DFT results

[r2SCAN meta-GGA] GaAuCa4 [No. 15]: DOS(E_F) = 0.70 per eV per atom
[r2SCAN meta-GGA] Ag4Au8Sb [Pmm2]: DOS(E_F) = 0.28 per eV per atom
[r2SCAN meta-GGA] Pd6Zn5Si [Immm]: DOS(E_F) = 0.35 per eV per atom
[r2SCAN meta-GGA] IrRuMnNb [No. 216]: DOS(E_F) = 0.16 per eV per atom
[r2SCAN meta-GGA] Sn3ZnNi4La2 [No. 115]: DOS(E_F) = 0.67 per eV per atom
[r2SCAN meta-GGA] PtNi2Sr [No. 166]: DOS(E_F) = 0.64 per eV per atom
[r2SCAN meta-GGA] RhLaP [No. 109]: DOS(E_F) = 0.49 per eV per atom
[r2SCAN+rVV10] SrAgSb [P-62m]: DOS(E_F) = 0.003 per eV per atom
[r2SCAN meta-GGA] AlVB [No. 63]: DOS(E_F) = 0.52 per eV per atom
[r2SCAN meta-GGA] Sn2Pt7Ba3 [No. 166]: DOS(E_F) = 0.36 per eV per atom
[r2SCAN meta-GGA] MgPt5Bi [P4/mmm]: DOS(E_F) = 0.43 per eV per atom
[r2SCAN meta-GGA] AlNi4 [No. 87]: DOS(E_F) = 0.87 per eV per atom